DFT results

[HSE06 on r2SCAN geometries] low-density amorphous InGaZnO4 (5.24 g/cm³), In atom (neighbours O at 2.09, 2.09, 2.15, 2.15 and 2.25 Å; nearest metal Ga at 2.88 Å; 4.61 Å from the defect) at an O vacancy holding one H (charge 0; as H on metal; the missing O was bonded to 2 In and 2 Zn; nearest metals Zn at 1.8 Å, Zn at 2.0 Å, Ga at 3.3 Å, In at 3.3 Å and In at 3.4 Å) (remark: a learned potential made the glass; it may ionize in a larger cell; this form is never the stable one in HSE06): s contribution to the local spin moment in the PAW sphere = 0.004 electrons, p spin population ρ_p inside the atom's PAW sphere = 0.000 electrons, d contribution to the atomic spin moment inside the PAW sphere = 0.002 electrons